DFT results

[r2SCAN meta-GGA] Sr2NiAsN (space group P4/mmm): Ni 3d orbital occupancy per atom = 8.6, mean energy of the filled nickel 3d states measured from the Fermi level = -2.10 eV, As 4s orbital occupancy per atom = 1.8, mean energy of the filled arsenic 4s states measured from the Fermi level = -9.83 eV, As 4p orbital occupancy per atom = 4.5, mean energy of the filled arsenic 4p states measured from the Fermi level = -1.73 eV
[r2SCAN meta-GGA] Ta6Ru5Rh (space group C2/m): unscreened free-electron (Drude) plasma energy = 3.60 eV, lowest unscreened intraband plasma energy over electric-field directions = 3.20 eV, lowest plasmon frequency = 10.69 eV, solar absorptance αs (opaque) = 42 %, daylight transmittance of a 10 nm film = 14 %, spectral width of the indefinite-permittivity range = 0.00 eV
[r2SCAN+rVV10] RaBi2O4 (space group C2/m): calculated band gap = 3.0 eV
[r2SCAN+rVV10] C17H13NO3 (space group P-1): nitrogen electric field gradient (Vzz) = -8.69 ×10²¹ V/m², asymmetry parameter of the electric field gradient at N = 0.01, size of the N NMR quadrupolar coupling CQ = 4.30 MHz, frequency of the uppermost N NQR line = 3.23 MHz